Simulation summary

Within ωB97M-V//r2SCAN+rVV10, the ligand transfer F* + PCl3 → Cl* + PFCl2, which hands Cl to a top Ga atom (originally bonded to 3 F and 2 O) on fluorinated β-Ga2O3(010), with 11.6 F per nm² (1.37 nm² cell) (remark: r2SCAN+rVV10 missed its lab check on barriers; a more strongly bound state lies off this path; the surface is metastable, as it has a lower form) is found to have an overall barrier including desorption (largest rise from any state to a later one) of 0.71 eV. C in-diffusion at the ferromagnetic Co(0001) surface (2.1 C atoms/nm², from its most stable site on the surface to that up to 2.15 Å deep) was studied in BEEF-vdW on rescaled rev-vdW-DF2 geometries (remark: the same calculation in rev-vdW-DF2 missed its lab check), where its E_a (overall, without ZPE) equals 1.12 eV. Within rev-vdW-DF2, O migration toward the Si/Ti-terminated (210) face of TiSi from just beneath it (axes b < c < a, the most weakly bound atom of an adsorbed layer of 10.3 O atoms/nm² (10 per cell), with the others left on the surface, from its most stable site 2.15 to 4.3 Å deep to that up to 2.15 Å deep) (remark: not checked against measurements) is found to have an E_a (overall, without ZPE) of 0.66 eV, a barrier zero-point correction ΔZPE of 0.01 eV and a pre-exponential factor k_0 of the rate coefficient at 300 °C of 4.3e+12 s⁻¹. The ligand transfer F* + In(CH3)3 → CH3* + InF(CH3)2, which hands CH3 to a top Hf atom (originally bonded to 5 F and 3 O) on F-terminated m-HfO2(-111) (18.3 F nm⁻²) (1.31 nm² cell) was studied in rev-vdW-DF2//r2SCAN+rVV10 (remark: r2SCAN+rVV10 missed its lab check on barriers; a barrierless path may exist; a lower path may exist; a more strongly bound state lies off this path; the starting site has a lower form; the surface is metastable, as it has a lower form), where its overall barrier including desorption (largest rise from any state to a later one) equals 1.91 eV. Within r2SCAN+rVV10, the reaction N-H* + Hf(OMe)4 → N-Hf(OMe)3* + MeOH (first ligand exchange) on β-Si3N4(0001) bearing 6.0 NH2 groups and 6.0 NH groups per nm² (1.50 nm² cell) (remark: this method missed its lab check on barriers; the path ends above the lowest product, and the step's own rise may be far lower) is found to have an overall energy barrier including desorption (largest rise from any state to a later one) of 1.37 eV. inward diffusion of B at the Si/Ti-terminated C54-TiSi2(131) surface (axes a < b < c, 1.4 B atoms/nm², from its most stable site on the surface to that up to 2.15 Å deep) was studied in RPBE on rescaled rev-vdW-DF2 geometries (remark: not checked against measurements; a lower minimum on the outer side makes the barrier from there higher; the saddle leads to a state with a displaced host atom), where its E_a (overall, without ZPE) equals 0.42 eV. O migration toward the Al/Ir-terminated (110) face of IrAl from just beneath it (the most weakly bound atom of an adsorbed layer of 5.9 O atoms/nm² (3 per cell), with the others left on the surface, from its most stable site up to 2.15 Å deep to that on the surface) was studied in r2SCAN+rVV10 on rescaled rev-vdW-DF2 geometries (remark: not checked against measurements; metastable, as a structure with another adatom moved lies lower; the saddle leads to a state with another adatom moved), where its E_a (overall, without ZPE) equals 0.10 eV. outward migration of hydrogen at Ru(10-10) (the most weakly bound atom of an adsorbed layer of 10.1 H atoms/nm² (7 per cell), with the others left on the surface, from its most stable site 2.15 to 4.3 Å deep to that up to 2.15 Å deep) was studied in r2SCAN+rVV10 on rescaled rev-vdW-DF2 geometries (remark: not checked against measurements; the saddle leads to a state with another adatom moved), where its E_a (overall, without ZPE) equals 0.77 eV. The reaction B(C2H5)2* → BC2H5* + H* + C2H4(g) (β-hydride elimination; the group's β H atom goes to a surface Ge atom that is three or more bonds from its site) at the two atoms of one dimer (Ge-B(C2H5)2 and Ge-H) on otherwise clean Ge(001)-(2×1) surface (2.56 nm² cell) was studied in HSE06-D3(BJ)//r2SCAN+rVV10 (remark: not checked against measurements; a spin crossing wasn't calculated; the saddle covers only part of the step), where its overall energy barrier including desorption (largest rise from any state to a later one) equals 2.62 eV. Within ωB97M-V//r2SCAN+rVV10, the reaction O-AlMeCl* + H2O + H2O → O-AlCl(OH)* + CH4 + H2O (co-reactant's ligand exchange; following O-H* + AlMe2Cl → O-AlMeCl* + CH4; the grafted Al is bonded to one O and one OH of the surface) on silanol-terminated SiO2(101) in the α-cristobalite structure, α_OH = 4.9 OH/nm² (single silanols only) (1.63 nm² cell) (remark: r2SCAN+rVV10 missed its lab check on barriers; the path ends above the lowest product, and the step's own rise may be far lower) is found to have an overall energy barrier including desorption (largest rise from any state to a later one) of 1.70 eV. outward migration of oxygen at Rh(111) (the most weakly bound atom of an adsorbed layer of 14.2 O atoms/nm² (8 per cell), with the others left on the surface, from its most stable site 2.15 to 4.3 Å deep to that up to 2.15 Å deep) was studied in rev-vdW-DF2 (remark: not checked against measurements), where its E_a (overall, without ZPE) equals 1.30 eV, its barrier zero-point correction ΔZPE equals -0.04 eV and its pre-exponential factor k_0 of the rate coefficient at 300 °C equals 9.1e+12 s⁻¹. Within BEEF-vdW on rescaled rev-vdW-DF2 geometries, H diffusion into the Ti(0001) surface (1.9 H atoms/nm², from its most stable site up to 2.15 Å deep to that 2.15 to 4.3 Å deep) (remark: the same calculation in rev-vdW-DF2 missed its lab check; magnetic, but relaxed without spin) is found to have an E_a (overall, without ZPE) of 0.46 eV.